Calculated properties

At the r2SCAN+rVV10 level, Mg4BAsSe4 in Pca21 shows a net magnetization of 0.00 Bohr magnetons per atom.